Compound & System & Theory & Remark & Critical recoil energy [eV] & Recoil threshold in units of the frozen-atom removal energy \\
\hline
bare Si(111), with adatoms and rest atoms (2×2) & recoil ejection of Si from the surface, kick along the outward normal to the Si atom, which has 4 Si-Si bonds to the surface and is outermost, 1.54 nm² cell at 0 K & r²SCAN molecular dynamics & this method missed its lab check on differences between elements' cohesive energies & 6.72 & 1.12 \\
initially bare amorphous HfO2 surface modified by 7.5 added HCl per nm² & recoil ejection of HfCl4 from the surface, HfCl4 incl. shared ligands, outward surface-normal kick, 2 Hf-Cl, 2 Cl-Hf surface bonds, Hf 2.09 Å below the top atom, 1.19 nm² cell, 0 K & r²SCAN molecular dynamics & not checked against measurements; may be off, as the trajectory didn't conserve energy well; a learned potential made the glass; the threshold for a recoil of one of its atoms alone could be quite different & 3.94 & 0.86 \\